Relaxed structures from a DFT study of a C vacancy near the interface of Al2O3 on 4H-SiC(0001)

They can include metastable forms and reference structures, such as a clean host or a free molecule. Learned potentials proposed many of the starting structures, and made any amorphous part.

A periodic cell (Al50C74H4O81Si75, charge -2), relaxed in r2SCAN:
284
Lattice="11.0974 0 0 -0.4268 11.0892 0 0.2194 0.2714 24.2736" pbc="T T T"
C 8.157 0.801 0.117
C 10.304 3.08 0.21
C 7.291 3.751 0.212
C 4.258 4.446 0.179
C 6.46 6.662 0.224
C 0.417 8.212 0.194
C 8.656 8.919 0.25
C 5.567 9.637 0.166
C 0.037 0.098 0.283
C 5.153 1.526 0.313
C 3.41 7.519 0.268
C 2.568 10.483 0.277
C 2.191 2.345 0.381
C 1.27 5.243 0.372
C 9.434 5.983 0.416
Si 6.464 0.273 0.807
Si 8.584 2.525 0.796
Si 4.714 6.198 0.78
Si 6.87 8.408 0.793
Si 0.436 1.846 0.889
Si 5.584 3.278 0.854
Si 7.707 5.455 0.91
Si 1.683 7.023 0.865
Si 3.908 9.215 0.895
Si 0.849 9.905 0.877
Si 8.981 10.687 0.857
Si 3.47 1.08 0.985
Si 2.613 4.067 1.015
Si 10.681 4.742 1.047
Si 9.891 7.705 0.982
C 6.451 0.307 2.721
C 8.577 2.528 2.722
C 4.705 6.24 2.714
C 6.885 8.449 2.706
C 9.005 10.675 2.749
C 3.453 1.074 2.823
C 0.469 1.814 2.775
C 5.577 3.283 2.754
C 7.705 5.479 2.787
C 1.723 6.984 2.758
C 9.855 7.717 2.822
C 3.879 9.22 2.755
C 0.891 9.94 2.754
C 2.592 4.046 2.856
C 10.691 4.74 2.864
Si 1.736 0.568 3.422
Si 9.849 1.309 3.401
Si 6.869 2.04 3.374
Si 8.972 4.243 3.439
Si 5.987 5.013 3.406
Si 3.006 5.79 3.448
Si 0.028 6.482 3.446
Si 8.139 7.213 3.412
Si 5.164 7.962 3.368
Si 2.173 8.715 3.395
Si 10.286 9.444 3.421
Si 7.299 10.17 3.383
Si 4.324 10.923 3.418
Si 3.885 2.809 3.452
Si 0.885 3.522 3.471
C 2.192 8.741 5.244
C 1.746 0.575 5.295
C 9.855 1.304 5.294
C 6.86 2.046 5.277
C 3.87 2.812 5.329
C 0.886 3.52 5.339
C 8.976 4.249 5.317
C 5.979 5.022 5.299
C 2.982 5.798 5.349
C 0.002 6.461 5.279
C 8.132 7.218 5.29
C 5.16 7.968 5.274
C 10.298 9.435 5.298
C 7.301 10.17 5.278
C 4.317 10.931 5.299
Si 6.452 0.316 5.922
Si 3.452 1.071 5.935
Si 0.471 1.788 5.947
Si 8.563 2.525 5.935
Si 5.585 3.293 5.934
Si 7.699 5.499 5.934
Si 9.857 7.695 5.941
Si 6.868 8.446 5.931
Si 3.886 9.199 5.935
Si 0.921 9.924 5.943
Si 9.017 10.655 5.923
Si 2.579 4.063 5.971
Si 10.694 4.75 5.957
Si 4.696 6.265 5.959
Si 1.65 7.077 5.998
C 6.468 0.315 7.803
C 3.47 1.08 7.813
C 0.486 1.747 7.825
C 8.56 2.502 7.819
C 5.59 3.296 7.819
C 2.57 4.072 7.849
C 10.66 4.673 7.829
C 7.705 5.489 7.812
C 4.685 6.274 7.844
C 9.93 7.646 7.783
C 6.903 8.439 7.818
C 3.954 9.237 7.826
C 0.981 9.851 7.791
C 9.036 10.637 7.8
Si 0.938 7.741 8.249
Si 8.165 0.772 8.434
Si 5.182 1.555 8.425
Si 2.182 2.309 8.448
Si 10.278 2.968 8.436
Si 9.441 5.977 8.43
Si 8.667 8.881 8.423
Si 2.628 10.419 8.436
Si -0.314 11.049 8.417
Si 7.305 3.779 8.455
Si 4.289 4.54 8.457
Si 1.216 5.319 8.533
Si 6.432 6.724 8.465
Si 3.373 7.562 8.539
Si 5.635 9.68 8.465
C 8.149 0.766 10.335
C 5.194 1.548 10.303
C 10.287 2.958 10.325
C 9.478 5.971 10.314
C 0.56 8.095 10.333
C 8.619 8.91 10.308
C 10.763 11.075 10.308
C 2.212 2.263 10.362
C 7.336 3.785 10.377
C 4.332 4.489 10.357
C 6.489 6.696 10.355
C 5.625 9.661 10.388
C 2.645 10.408 10.358
C 1.334 5.161 10.453
C 3.514 7.444 10.462
Si 3.5 1.048 10.948
Si 0.492 1.722 10.891
Si 8.575 2.488 10.888
Si 5.63 3.267 10.918
Si 9.934 7.693 10.919
Si 0.944 9.811 10.91
Si 9.035 10.626 10.886
Si 6.436 0.302 10.982
Si 2.627 3.98 10.966
Si 10.705 4.699 10.966
Si 7.812 5.533 11.031
Si 4.799 6.215 10.991
Si 1.784 6.892 11.003
Si 6.917 8.415 10.994
Si 3.917 9.165 10.992
H 0.512 1.671 12.371
H 4.807 6.118 12.486
O 9.099 10.713 12.531
O 6.225 0.416 12.633
O 3.645 1.159 12.638
O 8.451 2.426 12.562
O 5.628 3.19 12.601
O 10.562 4.636 12.55
O 9.779 7.874 12.6
O 6.949 8.287 12.6
O 0.913 9.66 12.591
O 2.798 3.991 12.658
O 8.014 5.681 12.678
O 1.876 6.828 12.692
O 3.795 9.303 12.652
Al 4.041 2.914 13.547
Al 8.156 7.411 13.532
Al 4.268 10.88 13.487
Al 10.199 9.416 13.647
Al 9.585 1.024 13.732
Al 6.913 2.301 13.705
Al 9.335 4.071 13.653
Al 2.038 8.485 13.667
Al 2.577 5.442 13.915
O 10.328 2.599 14.148
O 10.494 11.102 14.407
O 7.986 1.005 14.61
O 5.121 1.914 14.63
O 7.726 3.734 14.599
O 8.739 8.892 14.611
O 2.723 10.158 14.627
O 3.957 4.402 14.739
O 2.92 7.103 14.757
O 0.497 8.752 14.775
O 2.028 1.673 14.914
Al 1.102 11.048 14.858
Al 0.711 2.809 15.047
O 1.285 4.556 14.965
O 9.765 5.193 15.063
O 7.643 6.813 15.236
O 5.166 10.462 15.15
Al 7.947 5.122 15.71
Al 6.696 11.181 15.783
Al 0.148 5.493 15.963
Al 3.826 9.617 16.062
Al 4.734 1.376 16.248
Al 8.162 8.377 16.201
Al 4.442 4.405 16.42
Al 2.852 7.17 16.501
O 10.958 2.404 16.639
O 0.981 6.89 16.634
Al 0.379 8.62 16.59
O 0.586 10.665 16.616
O 6.226 4.392 16.767
O 4.54 8.012 16.839
O 6.396 1.385 16.895
O 2.319 8.885 16.875
O 7.378 10.013 16.9
O 3.48 11.12 17.044
O 4.052 2.781 17.137
O 9.709 8.459 17.153
O 8.869 5.061 17.321
O 3.257 5.542 17.283
Al 0.23 0.939 17.532
O 0.335 4.717 17.635
Al 6.842 2.954 17.686
Al 10.027 3.58 17.741
O 7.291 7.45 17.716
Al 1.921 10.45 17.856
O 8.52 2.627 18.073
Al 5.633 7.788 18.213
O 1.834 1.112 18.362
Al 1.866 5.188 18.408
Al 8.635 6.474 18.355
O 9.654 11.245 18.533
Al 3.266 2.127 18.574
O 0.578 9.07 18.626
Al 7.126 10.319 18.679
O 5.545 9.493 18.892
Al 9.9 9.065 18.975
O 10.605 2.653 19.246
O 2.366 3.57 19.197
Al 9.142 1.477 19.391
O 6.155 3.467 19.358
O 9.817 7.234 19.417
O 2.679 10.031 19.369
O 7.366 0.818 19.546
O 4.592 1.203 19.477
O 5.355 6.469 19.522
O 8.188 9.303 19.607
O 1.686 6.45 19.683
Al 4.303 10.483 19.667
O 8.123 5.514 19.766
Al 1.781 8.43 19.831
Al 6.464 5.123 19.947
Al 0.996 2.856 20.105
Al 5.904 2.063 20.459
O 3.39 8.148 20.585
Al 9.423 6.289 20.924
O 10.205 9.714 20.936
O 1.507 1.383 21.026
Al 4.421 6.909 21.073
O 9.605 1.17 21.192
O 0.67 4.197 21.183
Al 1.496 5.826 21.43
Al 8.516 9.197 21.406
O 4.515 10.342 21.43
Al 11.143 0.277 21.48
O 1.365 9.081 21.518
O 4.409 2.576 21.602
O 3.414 5.484 21.599
O 11.011 6.854 21.73
O 8.276 7.405 21.71
O 7.195 2.35 21.787
O 6.438 5.158 21.783
O 5.733 7.896 21.847
O 9.24 4.696 22.01
Al 3.023 9.351 22.034
O 7.266 10.374 21.954
Al 2.965 1.462 22.125
Al 8.254 0.955 22.384
Al 7.647 3.966 22.527
Al -0.01 8.529 22.533
Al 5.753 9.615 22.485
Al 3.923 4.082 22.629
Al 6.878 6.799 22.577
Al 10.836 4.21 22.735
O 2.743 10.978 23.016
O 0.376 0.388 23.13
O 3.519 8.047 23.105
O 9.359 9.169 23.104
O 2.586 2.838 23.173
O 1.222 5.267 23.212
H 5.351 1.791 23.493
H 9.697 6.298 23.602

A periodic cell (Al50C74H4O81Si75, charge -2), relaxed in r2SCAN:
284
Lattice="11.0974 0 0 -0.4268 11.0892 0 0.2194 0.2714 24.2736" pbc="T T T"
C 8.167 0.799 0.119
C 10.315 3.084 0.225
C 7.3 3.747 0.213
C 4.266 4.443 0.185
C 6.468 6.656 0.23
C 0.428 8.207 0.211
C 5.574 9.632 0.172
C 0.047 0.096 0.291
C 5.161 1.521 0.314
C 3.417 7.516 0.285
C 8.669 8.914 0.26
C 2.576 10.48 0.287
C 2.2 2.344 0.391
C 1.281 5.243 0.388
C 9.447 5.981 0.427
Si 6.472 0.269 0.809
Si 8.595 2.524 0.801
Si 4.721 6.193 0.792
Si 6.879 8.403 0.797
Si 0.445 1.845 0.898
Si 5.593 3.273 0.854
Si 7.718 5.451 0.912
Si 1.694 7.02 0.893
Si 3.914 9.211 0.908
Si 0.859 9.902 0.891
Si 8.99 10.684 0.861
Si 3.479 1.078 0.992
Si 2.624 4.066 1.028
Si 9.905 7.699 1.003
Si 10.694 4.747 1.069
C 6.46 0.303 2.721
C 8.589 2.527 2.726
C 4.712 6.231 2.728
C 6.894 8.443 2.709
C 3.461 1.07 2.829
C 0.479 1.813 2.782
C 5.588 3.274 2.752
C 7.719 5.472 2.787
C 1.736 6.983 2.786
C 9.872 7.708 2.848
C 3.884 9.214 2.768
C 0.899 9.936 2.768
C 9.012 10.672 2.753
C 2.604 4.046 2.87
C 10.709 4.749 2.889
Si 1.743 0.566 3.428
Si 9.858 1.307 3.404
Si 6.881 2.034 3.374
Si 8.989 4.242 3.447
Si 6.003 5.001 3.402
Si 8.147 7.206 3.414
Si 5.171 7.954 3.374
Si 2.178 8.709 3.425
Si 10.29 9.443 3.428
Si 7.306 10.165 3.383
Si 4.334 10.919 3.421
Si 3.896 2.804 3.456
Si 0.897 3.522 3.484
Si 3.012 5.789 3.488
Si 0.06 6.487 3.508
C 1.746 0.578 5.304
C 9.862 1.303 5.297
C 6.877 2.036 5.277
C 3.884 2.799 5.33
C 0.899 3.521 5.349
C 9 4.247 5.324
C 6.008 4.997 5.287
C 8.134 7.21 5.291
C 5.164 7.956 5.274
C 2.196 8.759 5.273
C 10.292 9.438 5.306
C 7.303 10.163 5.277
C 4.329 10.928 5.297
C 2.997 5.793 5.39
C 0.054 6.481 5.359
Si 6.457 0.31 5.921
Si 3.46 1.061 5.934
Si 0.474 1.795 5.95
Si 8.576 2.526 5.937
Si 5.601 3.275 5.929
Si 7.718 5.485 5.933
Si 4.732 6.232 5.947
Si 9.85 7.695 5.932
Si 6.864 8.439 5.926
Si 3.89 9.198 5.932
Si 0.911 9.932 5.939
Si 9.01 10.659 5.924
Si 2.598 4.053 5.98
Si 10.72 4.763 5.974
Si 1.734 7.165 6.22
C 6.456 0.294 7.803
C 3.462 1.044 7.811
C 0.478 1.762 7.828
C 8.569 2.503 7.822
C 5.608 3.257 7.814
C 10.703 4.702 7.844
C 7.74 5.469 7.81
C 4.813 6.195 7.816
C 9.801 7.685 7.791
C 6.864 8.434 7.811
C 3.917 9.196 7.814
C 0.918 9.88 7.806
C 9.009 10.649 7.803
C 2.597 4.023 7.85
Si 0.534 7.95 8.219
Si 3.421 7.379 8.324
Si 8.145 0.778 8.435
Si 5.176 1.528 8.421
Si 2.187 2.289 8.447
Si 10.286 2.992 8.44
Si 4.319 4.497 8.438
Si 9.443 5.962 8.435
Si 8.576 8.916 8.431
Si 2.61 10.39 8.43
Si 10.741 11.093 8.426
Si 7.312 3.766 8.452
Si 1.305 5.345 8.533
Si 6.473 6.699 8.458
Si 5.591 9.655 8.457
C 8.122 0.763 10.338
C 5.179 1.534 10.3
C 10.272 2.959 10.33
C 4.327 4.47 10.34
C 9.462 5.97 10.316
C 3.458 7.418 10.32
C 0.518 8.106 10.259
C 8.58 8.917 10.311
C 2.618 10.402 10.344
C 10.731 11.086 10.311
C 2.201 2.252 10.364
C 7.326 3.779 10.376
C 1.323 5.151 10.445
C 6.476 6.687 10.351
C 5.591 9.638 10.375
Si 3.487 1.038 10.948
Si 0.478 1.729 10.897
Si 8.559 2.483 10.893
Si 5.622 3.255 10.912
Si 4.757 6.213 10.923
Si 1.766 6.885 10.935
Si 9.892 7.696 10.907
Si 3.874 9.126 10.926
Si 0.915 9.824 10.884
Si 9.005 10.63 10.893
Si 6.408 0.278 10.976
Si 2.621 3.972 10.954
Si 10.696 4.697 10.962
Si 7.794 5.526 11.033
Si 6.883 8.405 10.997
H 0.499 1.674 12.376
H 4.716 6.18 12.422
O 10.561 4.644 12.549
O 9.077 10.714 12.536
O 6.189 0.347 12.62
O 3.639 1.134 12.64
O 8.438 2.424 12.568
O 5.623 3.179 12.595
O 2.796 3.985 12.646
O 1.86 6.855 12.629
O 9.771 7.878 12.581
O 6.93 8.278 12.604
O 3.739 9.233 12.601
O 0.881 9.636 12.552
O 8.009 5.678 12.679
Al 4.038 2.905 13.546
Al 8.145 7.409 13.532
Al 4.244 10.809 13.45
Al 2.035 8.477 13.62
Al 10.192 9.421 13.634
Al 9.57 1.032 13.73
Al 6.904 2.332 13.734
Al 9.334 4.085 13.655
Al 2.567 5.432 13.893
O 10.318 2.606 14.15
O 10.492 11.11 14.39
O 7.97 1.011 14.607
O 5.143 1.953 14.644
O 7.727 3.748 14.605
O 8.741 8.884 14.604
O 2.724 10.145 14.592
O 3.947 4.402 14.73
O 2.896 7.087 14.726
O 0.497 8.769 14.755
O 2.028 1.666 14.908
Al 1.097 11.037 14.854
Al 0.708 2.802 15.043
O 1.277 4.55 14.951
O 9.76 5.206 15.061
O 5.154 10.451 15.129
O 7.633 6.817 15.236
Al 7.945 5.13 15.719
Al 6.679 11.175 15.772
Al 0.147 5.488 15.957
Al 3.819 9.613 16.049
Al 4.727 1.38 16.241
Al 8.161 8.378 16.198
Al 4.435 4.399 16.412
Al 2.84 7.163 16.475
O 10.961 2.401 16.64
O 0.971 6.893 16.613
Al 0.373 8.621 16.571
O 0.581 10.661 16.609
O 6.22 4.386 16.768
O 4.532 8.005 16.824
O 2.311 8.881 16.849
O 6.388 1.374 16.897
O 7.371 10.009 16.889
O 3.469 11.117 17.022
O 4.042 2.778 17.138
O 9.709 8.462 17.149
O 8.869 5.062 17.324
O 3.248 5.539 17.271
Al 0.232 0.935 17.533
O 0.337 4.716 17.63
Al 6.839 2.945 17.687
Al 10.029 3.578 17.744
O 7.29 7.447 17.714
Al 1.918 10.438 17.85
O 8.52 2.623 18.072
Al 5.627 7.781 18.201
O 1.836 1.097 18.363
Al 1.867 5.181 18.409
Al 8.635 6.475 18.359
O 9.653 11.243 18.529
Al 3.262 2.119 18.577
O 0.582 9.071 18.625
Al 7.125 10.314 18.673
O 5.544 9.486 18.885
Al 9.902 9.069 18.975
O 10.606 2.653 19.25
O 2.362 3.563 19.199
Al 9.143 1.472 19.393
O 6.156 3.463 19.36
O 9.82 7.235 19.419
O 2.695 10.007 19.351
O 7.367 0.812 19.544
O 4.591 1.196 19.477
O 5.354 6.466 19.519
O 8.188 9.3 19.605
O 1.688 6.443 19.683
Al 4.308 10.476 19.67
O 8.126 5.514 19.77
Al 1.78 8.428 19.838
Al 6.466 5.12 19.947
Al 0.993 2.857 20.118
Al 5.903 2.06 20.462
O 3.378 8.136 20.608
Al 9.428 6.29 20.928
O 10.204 9.715 20.932
O 1.511 1.381 21.031
Al 4.425 6.902 21.073
O 9.61 1.167 21.194
O 0.677 4.196 21.197
Al 1.506 5.825 21.437
Al 8.521 9.194 21.408
O 4.517 10.332 21.433
Al 11.148 0.271 21.487
O 1.363 9.097 21.524
O 4.411 2.569 21.606
O 3.42 5.476 21.601
O 11.02 6.855 21.733
O 8.279 7.403 21.713
O 7.199 2.347 21.787
O 6.442 5.154 21.784
O 5.732 7.89 21.852
O 9.248 4.699 22.015
Al 3.023 9.343 22.05
O 7.271 10.368 21.96
Al 2.966 1.458 22.136
Al 8.259 0.952 22.387
Al 7.654 3.964 22.528
Al 5.757 9.609 22.491
Al 3.928 4.078 22.637
Al 6.881 6.794 22.582
Al 0.001 8.523 22.55
Al 10.843 4.22 22.752
O 2.751 10.975 23.026
O 0.386 0.386 23.136
O 3.517 8.042 23.123
O 9.372 9.16 23.111
O 2.591 2.837 23.181
O 1.23 5.277 23.225
H 5.355 1.783 23.494
H 9.72 6.301 23.614

A periodic cell (Al50C74H4O81Si75, charge -2), relaxed in r2SCAN:
284
Lattice="11.0974 0 0 -0.4268 11.0892 0 0.2194 0.2714 24.2736" pbc="T T T"
C 8.174 0.784 0.121
C 10.323 3.075 0.235
C 7.308 3.735 0.212
C 4.272 4.429 0.186
C 6.474 6.643 0.233
C 0.439 8.189 0.236
C 5.574 9.614 0.186
C 0.056 0.077 0.303
C 5.167 1.505 0.314
C 3.42 7.5 0.303
C 8.679 8.896 0.269
C 2.581 10.464 0.303
C 2.206 2.329 0.394
C 1.289 5.231 0.403
C 9.457 5.968 0.438
Si 6.477 0.253 0.813
Si 8.602 2.511 0.801
Si 4.726 6.178 0.801
Si 6.885 8.387 0.805
Si 0.452 1.831 0.903
Si 5.6 3.259 0.851
Si 7.726 5.438 0.915
Si 1.702 7.004 0.929
Si 3.912 9.191 0.933
Si 0.87 9.882 0.92
Si 8.998 10.668 0.866
Si 3.485 1.061 0.995
Si 2.631 4.051 1.035
Si 9.915 7.682 1.026
Si 10.704 4.738 1.088
C 6.464 0.285 2.722
C 8.596 2.511 2.724
C 5.598 3.257 2.747
C 4.72 6.212 2.732
C 6.901 8.426 2.715
C 3.468 1.049 2.828
C 0.486 1.796 2.785
C 7.728 5.459 2.789
C 1.746 6.959 2.823
C 3.878 9.189 2.799
C 0.913 9.908 2.802
C 9.018 10.655 2.758
C 2.614 4.025 2.874
C 10.719 4.742 2.912
C 9.886 7.689 2.873
Si 1.751 0.547 3.435
Si 9.865 1.292 3.403
Si 6.888 2.017 3.37
Si 3.907 2.78 3.449
Si 8.995 4.226 3.446
Si 6.012 4.985 3.401
Si 8.156 7.192 3.423
Si 5.176 7.934 3.382
Si 10.296 9.428 3.445
Si 7.311 10.149 3.385
Si 4.338 10.897 3.425
Si 0.907 3.506 3.488
Si 3.025 5.764 3.522
Si 2.176 8.664 3.513
Si 0.082 6.477 3.57
C 1.752 0.565 5.308
C 9.866 1.291 5.297
C 6.884 2.015 5.271
C 3.908 2.756 5.316
C 8.998 4.225 5.318
C 6.03 4.977 5.284
C 8.137 7.201 5.3
C 5.166 7.936 5.28
C 10.293 9.431 5.32
C 7.306 10.15 5.28
C 4.335 10.904 5.296
C 0.909 3.507 5.35
C 3.043 5.727 5.397
C 0.051 6.465 5.432
C 2.184 8.695 5.381
Si 6.457 0.295 5.915
Si 3.47 1.036 5.925
Si 0.478 1.787 5.944
Si 8.576 2.511 5.93
Si 5.613 3.257 5.916
Si 7.728 5.472 5.925
Si 4.744 6.202 5.933
Si 9.855 7.688 5.944
Si 6.861 8.428 5.924
Si 3.879 9.177 5.929
Si 0.92 9.916 5.942
Si 9.01 10.652 5.925
Si 2.633 4.008 5.951
Si 10.71 4.746 5.962
Si 1.754 6.961 6.622
C 6.455 0.298 7.801
C 3.471 1.025 7.806
C 0.469 1.785 7.824
C 8.563 2.5 7.818
C 5.622 3.253 7.803
C 2.645 3.924 7.822
C 10.668 4.684 7.829
C 7.75 5.475 7.806
C 4.823 6.192 7.81
C 9.784 7.72 7.807
C 6.854 8.439 7.811
C 3.93 9.221 7.812
C 0.888 9.975 7.814
C 8.996 10.661 7.808
Si 1.33 5.202 8.307
Si 3.479 7.443 8.276
Si 0.456 8.185 8.282
Si 8.135 0.786 8.434
Si 5.177 1.53 8.415
Si 2.196 2.249 8.44
Si 10.269 2.992 8.437
Si 7.318 3.77 8.443
Si 4.333 4.483 8.417
Si 9.446 5.981 8.429
Si 8.551 8.935 8.437
Si 2.609 10.402 8.429
Si 10.712 11.149 8.43
Si 6.48 6.698 8.451
Si 5.596 9.668 8.456
C 8.111 0.777 10.339
C 5.174 1.545 10.296
C 10.267 2.976 10.325
C 4.331 4.477 10.317
C 1.332 5.205 10.292
C 9.457 5.994 10.307
C 6.471 6.695 10.349
C 3.434 7.431 10.251
C 0.492 8.147 10.259
C 8.563 8.937 10.319
C 2.606 10.421 10.342
C 10.715 11.114 10.316
C 2.193 2.267 10.357
C 7.324 3.791 10.367
C 5.582 9.645 10.372
Si 3.482 1.058 10.946
Si 0.471 1.753 10.902
Si 8.553 2.497 10.889
Si 5.621 3.265 10.902
Si 2.617 4.005 10.898
Si 10.709 4.727 10.907
Si 4.74 6.224 10.884
Si 1.751 6.91 10.879
Si 9.871 7.72 10.912
Si 3.858 9.139 10.902
Si 0.899 9.862 10.891
Si 8.99 10.65 10.899
Si 6.397 0.284 10.975
Si 7.795 5.532 11.024
Si 6.871 8.413 11
H 0.497 1.702 12.38
H 4.666 6.227 12.381
O 10.621 4.671 12.504
O 9.063 10.735 12.541
O 6.168 0.329 12.613
O 3.633 1.151 12.638
O 8.43 2.443 12.562
O 5.618 3.199 12.584
O 2.774 4.02 12.599
O 1.842 6.866 12.571
O 9.762 7.898 12.585
O 6.919 8.268 12.606
O 3.717 9.219 12.579
O 0.869 9.664 12.552
O 8.045 5.669 12.673
Al 4.229 10.801 13.439
Al 4.026 2.921 13.526
Al 8.146 7.424 13.537
Al 9.351 4.149 13.612
Al 2.02 8.484 13.598
Al 10.171 9.453 13.639
Al 9.557 1.071 13.726
Al 6.903 2.38 13.747
Al 2.54 5.435 13.864
O 10.31 2.649 14.133
O 10.474 11.141 14.394
O 7.958 1.039 14.605
O 5.145 1.993 14.641
O 7.737 3.782 14.591
O 8.728 8.902 14.606
O 2.721 10.149 14.575
O 3.925 4.411 14.706
O 2.861 7.09 14.696
O 0.486 8.8 14.747
Al 1.085 11.038 14.849
O 2.018 1.669 14.897
O 1.266 4.556 14.939
Al 0.699 2.807 15.036
O 9.762 5.259 15.027
O 5.142 10.473 15.125
O 7.622 6.833 15.229
Al 7.956 5.151 15.707
Al 6.673 11.191 15.768
Al 0.14 5.498 15.95
Al 3.811 9.624 16.044
Al 4.722 1.387 16.228
Al 8.151 8.391 16.201
Al 4.424 4.398 16.392
Al 2.825 7.167 16.453
O 10.951 2.402 16.632
O 0.958 6.906 16.597
Al 0.362 8.632 16.567
O 0.574 10.667 16.607
O 6.208 4.388 16.76
O 4.524 8.006 16.806
O 2.304 8.887 16.833
O 6.38 1.384 16.894
O 7.359 10.018 16.884
O 3.457 11.127 17.013
O 4.029 2.782 17.127
O 9.7 8.469 17.149
O 8.882 5.075 17.305
O 3.236 5.543 17.251
Al 0.226 0.941 17.534
O 0.34 4.718 17.619
Al 6.832 2.954 17.685
Al 10.03 3.581 17.744
O 7.284 7.449 17.708
Al 1.912 10.437 17.849
O 8.515 2.638 18.08
Al 5.618 7.78 18.192
O 1.83 1.094 18.367
Al 1.87 5.175 18.407
Al 8.637 6.483 18.354
O 9.642 11.246 18.524
Al 3.261 2.114 18.571
O 0.58 9.073 18.622
Al 7.12 10.313 18.673
O 5.536 9.483 18.879
Al 9.899 9.077 18.984
O 10.612 2.651 19.245
O 2.36 3.558 19.197
O 2.698 9.992 19.342
Al 9.14 1.474 19.397
O 6.148 3.464 19.359
O 9.82 7.237 19.419
O 7.365 0.811 19.544
O 4.589 1.19 19.474
O 5.35 6.467 19.515
O 8.178 9.295 19.603
O 1.687 6.436 19.681
Al 4.305 10.47 19.678
O 8.128 5.51 19.757
Al 1.772 8.427 19.845
Al 6.467 5.121 19.945
Al 0.996 2.85 20.125
Al 5.9 2.057 20.463
O 3.363 8.126 20.627
Al 9.43 6.287 20.927
O 10.194 9.721 20.917
O 1.511 1.373 21.039
Al 4.423 6.895 21.075
O 9.613 1.166 21.199
O 0.682 4.188 21.207
Al 1.513 5.817 21.442
Al 8.523 9.187 21.41
O 4.513 10.32 21.439
Al 11.15 0.261 21.497
O 1.353 9.101 21.533
O 4.412 2.557 21.608
O 3.424 5.465 21.6
O 11.024 6.849 21.735
O 8.275 7.396 21.709
O 7.202 2.342 21.785
O 6.448 5.15 21.78
O 5.726 7.88 21.86
O 9.253 4.696 22.015
O 7.272 10.358 21.968
Al 2.967 1.444 22.145
Al 3.017 9.33 22.069
Al 8.26 0.945 22.39
Al 7.659 3.958 22.527
Al 5.755 9.6 22.502
Al 3.929 4.067 22.64
Al 6.881 6.787 22.585
Al 0.012 8.504 22.579
Al 10.848 4.223 22.764
O 2.754 10.96 23.04
O 0.396 0.35 23.146
O 3.506 8.027 23.141
O 9.383 9.137 23.116
O 2.593 2.827 23.184
O 1.235 5.28 23.236
H 5.361 1.765 23.494
H 9.736 6.294 23.625
